Computed values

Compound	Space group	Case	Functional	Remark	Result
Ge(100)-(2×1) with the dangling bond of each dimer atom saturated by H	-	band of the rock of CH3 bonded to N (mixed with the antisymmetric N-C stretch of CH3 bonded to N; the 3rd highest in wavenumber of 3 such; one mode per cell) at the reacting site after the step Ge-H* + SiMe3(NMe2) → Ge-NMe2* + SiHMe3, supercell cross-section 1.3 nm²	DFT-PBEsol	not checked against measurements; the product may have lower forms; rough, from few k-points	sum of the two in-plane components of the infrared intensity per cell 1.3 km/mol
AlN(10-10), with one NH2 on each top Al and one H on each top N	-	band of the symmetric N-H stretch of weakly hydrogen-bonded NH2 bonded to Al (3 modes per cell) at the reacting site before the step N-H* + Hf(NEtMe)4 → N-Hf(NEtMe)3* + HNEtMe, 0.9 nm² cell	r²SCAN+rVV10	-	min. harmonic freq. in the band 3446 1/cm; ν̃_harm of the band's highest-wavenumber component 3457 1/cm
bare monoclinic HfO2(001)	-	ordered monolayer of the phosphonic acid C2H7O3P (R-PO(OH)2 → RPO3H* + H*, R = ethyl, H* on a surface anion), 2.53 molecules per nm², 2 per cell	optB88-vdW on rev-vdW-DF2 geometries	not checked against measurements; protons moved, so the layer isn't quite the equation's product; includes a rearrangement of the surface	average reaction energy per adsorbate (uncoated surface and gas as reference, negative = favourable) -4.06 eV
non-crystalline SiOCN with 11 atom % H (represented by Si40O40N18C10H14)	-	one N2 molecule, lowest-energy site in one cell, centered 3.18 Å from the nearest atom of the pristine glass, shortest contact N–H 2.84 Å	PBE0-D3(BJ) on r²SCAN+rVV10 geometries	not checked against measurements; the glass is a bond-switching model; for the intact gas, which may also react with the glass	E_sol (vs. free gas, < 0 if bound) -0.34 eV
amorphous In-Ga-Zn-O (In:Ga:Zn = 10:1:1)	-	O atom (bonded to 3 In and 1 Zn; 2.78 Å from the defect) at an O vacancy (charge 0; the missing O was bonded to 2 In and 1 Ga; nearest metals In at 1.7 Å, In at 1.8 Å, Ga at 2.2 Å, In at 3.6 Å and Zn at 3.8 Å)	DFT-r2SCAN	not checked against measurements; a learned potential made the glass; it may ionize in a larger cell; with the core hole its sign may differ	O 1s binding energy shift without final-state effects, relative to the O average in the defect-free film 0.44 eV; O 1s binding energy shift in the initial-state approximation, relative to the same atom without the defect 0.20 eV
interstitial Ru in a-SiOₓ with stoichiometry parameter x = 1.5	-	electron chemical potential at midgap	DFT-r2SCAN	not checked against measurements; the glass is a bond-switching model	q of the most stable charge state 0.00 e
[Ru(C5H7O2)(H2O)4]²⁺(aq)	-	octahedral, doublet, ligand bound by 2 carbonyl O; ligand, in any protonation state: acetylacetonate	ωB97M-V/SMD//B3LYP-D4 with no outer waters	-	HOMO energy level (E_HOMO) -9.321 eV; lowest virtual orbital energy εL (possibly a diffuse state) -1.329 eV; implicit solvation energy -864.0 kJ mol⁻¹; dipole moment μ about the centre of mass 11.15 D
gas-phase dissociation SiMeI2⁺ → SiI2 + CH3⁺	-	-	ωB97M-V//ωB97X-D3(BJ)	not checked against measurements	dissociation energy (T = 0 K) 4.88 eV
reaction Ru(cymene)(chd)* → Ru(cymene)* + chd* on Ru(0001) precovered with 5.0 H per nm²	-	1.59 nm² cell, chd: 1,3-cyclohexadiene, cymene: p-cymene	rev-vdW-DF2	this method missed its lab check on clean surfaces' barriers; the search may have missed a lower arrangement of the layer; the path may rise further; only an estimate, as no saddle converged	energy barrier for the surface reaction from the adsorbed initial state 1.16 eV
WS2 (3 layers, stacked AbA BcB CaC)	-	planes listed from the bottom, A/B/C for anions, doped via symmetric top and back gates, Fermi-Dirac smearing of 300 K, atomic coordinates frozen	rev-vdW-DF2 with spin-orbit coupling	not checked against measurements	layer-resolved hole fraction (layer 1 from the bottom, nh = 0.3×10¹³ cm⁻²) 0.16; layer-resolved hole fraction (layer 2 from the bottom, nh = 0.3×10¹³ cm⁻²) 0.57; layer-resolved hole fraction (layer 3 from the bottom, nh = 0.3×10¹³ cm⁻²) 0.28; fraction of the doped electrons in layer 1 from the bottom at n = 0.3×10¹³ cm⁻² 0.42; fraction of the doped electrons in layer 2 from the bottom at n = 0.3×10¹³ cm⁻² 0.43; fraction of the doped electrons in layer 3 from the bottom at n = 0.3×10¹³ cm⁻² 0.15
As2Se3	C2/m, no. 12	tungsten substituting for arsenic (W_As), at the 4i position with 6 Se nearest neighbours at 2.68 Å on average	DFT-HSE06	-	shortest W–Se separation, defect charge +3 2.32 Å; off-center distance of the W dopant, charge state +3 0.04 Å; shortest W–Se separation, defect charge +1 2.56 Å; off-center distance of the W dopant, charge state +1 0.17 Å; shortest W–As separation, defect charge -1 2.59 Å; off-center distance of the W dopant, charge state -1 0.58 Å
reaction FSO3H(g) → HOSFO(g) + O(g)	-	parent molecule: fluorosulfonic acid	B2GP-PLYP-D3(BJ)//ωB97X-D3(BJ)	not checked against measurements	bond strength (BDE, 0 K) 4.22 eV
a-Si3N4 with 4.3 NH2/nm² and 4.3 NH/nm²	-	tricarbonyl(trimethylenemethane)ruthenium adsorbed on a full inhibitor layer of 1,2,4-triazole (bound by triazole + NH2* → C2H2N3* + NH3; 3.4 per nm²), less one molecule per cell,, in-plane cell area 1.16 nm², pressure of the gas 10 Pa	transition-state theory on rev-vdW-DF2//r²SCAN+rVV10	not checked against measurements; one patch of a glass that a learned potential made; the slab has a lower form; with estimated vibrations	log10(equilibrium coverage) of the molecularly adsorbed species at 250 °C, as a fraction of sites and with reactions neglected -7.8
the aqueous cleavage of the Si-Si bond of Si(SiH3)F2-SiH3 (a cluster model of silicon) by HF	-	no further explicit waters, etchant at 1 mol/L, direct path with no adduct	DLPNO-CCSD(T)/CBS//B3LYP-D4 plus ωB97M-V/SMD solvation	this method missed its lab check	free energy of the pre-reaction complex with respect to the isolated reactants at 25 °C 21.5 kJ mol⁻¹; Gibbs energy of the transition state relative to the separated reactants (Si-F forms, Si-Si breaks and H transfer, 25 °C) 180.0 kJ/mol; free energy of the product complex with respect to the isolated reactants at 25 °C -127.9 kJ mol⁻¹
α-AlF3(01-12) + 1 AlF3	-	reaction Al* + PMe3(g) → Al(PMe3)* at the added Al atom (originally bonded to 5 F), 1.92 nm^2 surface supercell	r²SCAN+rVV10	not checked against measurements; a state may be metastable	reaction energy of the ligand's uptake -0.99 eV
ZrO2 in the polar orthorhombic Pca2_1 structure with Mo replacing 12.5% of the cations and 6.25% of the cation sites left empty for charge compensation	-	unstressed, disorder represented by a single Zr26Mo4O64 quasirandom cell	DFT-HSE06	not checked against measurements; the polar phase is strongly distorted; uncertain, as one strain is very soft	Hill average of the bulk modulus, KH 140 GPa; Hill-averaged shear modulus 61 GPa
zincblende InAs	F-43m, no. 216	lanthanum substituting for indium (La_In)	DFT-HSE06	this charge state isn't settled	shortest La–As separation, defect charge 0 2.82 Å; off-center distance of the La dopant, charge state 0 0.35 Å
reaction cyclo[CH2CH2CHCHCH]* → CpH* + H* on Si-terminated hexagonal MoSi2(10-11)	-	-	r²SCAN+rVV10//rev-vdW-DF2	the same calculation in rev-vdW-DF2 missed its lab check	energy barrier for the surface reaction from the adsorbed initial state 1.13 eV
gas-phase reaction BH2(NiPr2) → BH2 + NiPr2	-	-	a collision-limit estimate on ωB97M(2)//PBE0-D3(BJ)	not checked against measurements	upper-bound log10 k(p→∞) at 200 °C, with k in s⁻¹ -41.2; upper-bound log10 k(p→∞) at 300 °C, with k in s⁻¹ -30.6; upper-bound log10 k(p→∞) at 400 °C, with k in s⁻¹ -23.2
gas-phase reaction Si(iPr)4 → SiH(iPr)3 + propene	-	-	ωB97M-V//PBE0-D3(BJ)	not checked against measurements	enthalpy change of the reaction at 298 K 106.2 kJ mol⁻¹; Gibbs free energy change of the reaction at 298 K and 1 bar 46 kJ mol⁻¹; Gibbs free energy change of the reaction at 500 K and 1 bar 5 kJ mol⁻¹; Gibbs free energy change of the reaction at 700 K and 1 bar -36 kJ mol⁻¹
aqueous species RuF(OH)4(H2O)⁻	-	octahedral coordination, spin triplet	ωB97M-V/SMD//B3LYP-D4 with no outer waters	-	Ru-F bond order (Wiberg) 0.43; WBI_min(Ru–OH) 0.55; highest Wiberg bond index (WBI) between Ru and a hydroxide ligand 0.68; Ru–O(water) Wiberg bond order 0.24
the reaction CH2C(CH)CH2* → CH2C(C)CH2* + H* on N-terminated ε-TaN(10-11)	-	-	rev-vdW-DF2	this method missed its lab check	energy barrier for the surface reaction from the adsorbed initial state 0.80 eV
TiSi2	Cmcm, no. 63	interstitial hydrogen atom (H_i), another low-lying interstitial site, hydrogen adjacent to 2 silicon and 3 titanium atoms, 1.77 Å from the nearest silicon position in the perfect crystal	DFT-r2SCAN	-	ħω_min of the three H normal modes (frozen host) 72 meV; H vibrational energy ħω (middle of three modes, frozen host lattice) 118 meV; highest H vibrational frequency ħω in the rigid-lattice approximation 152 meV
low-density amorphous InGaZnO4 (5.53 g/cm³)	-	O atom (bonded to 2 In, 1 Ga and 1 Zn; 2.66 Å from the defect) at an O vacancy (charge 0; the missing O was bonded to 1 In, 1 Ga and 2 Zn; nearest metals In at 1.9 Å, Zn at 2.0 Å, Zn at 2.2 Å, Ga at 2.3 Å and Zn at 3.6 Å)	LAK on r²SCAN geometries	such values missed their lab check; a learned potential made the glass	NQCC C_Q for ¹⁷O 3.57 MHz
AlMe2Cl adsorbed on α-cristobalite SiO2(101) with 2.4 OSiMe3 and 2.4 OH per nm²	-	molecularly adsorbed at 0.61 per nm²	HSE06-D3//r²SCAN+rVV10	not checked against measurements; distant slab atoms move, so it may depend on the cell's size; one of several forms of this termination	E_ads (vs. ½ [AlMe2Cl]2) -0.52 eV
gas-phase reaction MoOF4 + Si(OH)(OSiH3)3 → MoO(OH)F3 + SiF(OSiH3)3	-	second reactant: a molecular model of a lone silanol; surface modeled: silica	PW6B95-D3(BJ)//ωB97X-D3(BJ)	not checked against measurements	ΔH of reaction at 298 K -21.7 kJ mol⁻¹
an O vacancy in amorphous In-Ga-Zn oxide (In:Ga:Zn = 1:3:2)	-	mean over sites	HISS	a learned potential made the glass; not checked against measurements	lowest single-hop barrier, charge +2, vacancy moving 0.71 eV
amorphous In-Ga-Zn oxide (In:Ga:Zn = 4:1:1)	-	O atom (bonded to 3 In and 1 Ga at 1.86 to 2.59 Å), defect-free, quenched sample 4	LAK on r²SCAN geometries	such values missed their lab check; a learned potential made the glass	NQCC C_Q for ¹⁷O -3.04 MHz
hydrogen-terminated silicon (111) surface with a single hydrogen atom on every outermost silicon atom	-	ordered monolayer of the alkene C6H12 (Si-H* + R-CH=CH2 → Si-CH2CH2R*, R = butyl), packing density 3.13 molecules/nm², 2 per supercell	optB88-vdW on rev-vdW-DF2 geometries	this kind of calculation missed its lab check; such changes were mostly too negative	coating-induced vacuum level shift without band bending -0.61 eV
a shorted capacitor of polar (Pca21) Hf0.5Zr0.5O2 (001) between O-ended IrO2(100) electrodes	-	8 cation planes thick, ordered alloy, rutile IrO2 strained to fit the film, abrupt single-domain model, polarization counted from cubic fluorite, planes counted from the interface that the polarization points away from	r²SCAN+rVV10	not checked against measurements; the film became distorted at an interface	cation ⟨q_Bader⟩ in cation layer 1 2.65 e; cation ⟨q_Bader⟩ in cation layer 2 2.67 e; cation ⟨q_Bader⟩ in cation layer 3 2.68 e; cation ⟨q_Bader⟩ in cation layer 4 2.67 e; cation ⟨q_Bader⟩ in cation layer 5 2.67 e; cation ⟨q_Bader⟩ in cation layer 6 2.67 e
reaction Ru(Me-amd)2* → Ru(Me-amd)* + Me-amd* on Ru/Si-terminated CsCl-type RuSi(110)	-	Me-amd: N,N'-dimethylacetamidinate	optB88-vdW//rev-vdW-DF2	the same calculation in rev-vdW-DF2 missed its lab check; the barrier may be far too high, as the path may not begin at the reactant's lowest pose	energy barrier for the surface reaction from the adsorbed initial state 1.04 eV
tetragonal (P4mm) PbTiO3(001) sandwiched between short-circuited Ag(001) electrodes	-	17 cation planes thick, ending in TiO2, fcc Ag strained to fit the film, abrupt single-domain model, planes counted from the interface that the polarization points away from	r²SCAN+rVV10	not checked against measurements; the electrode is strained by up to 5.0%	cation ⟨q_Bader⟩ in cation layer 13 2.30 e; cation ⟨q_Bader⟩ in cation layer 14 1.42 e; cation ⟨q_Bader⟩ in cation layer 15 2.27 e; cation ⟨q_Bader⟩ in cation layer 16 1.42 e; cation ⟨q_Bader⟩ in cation layer 17 2.16 e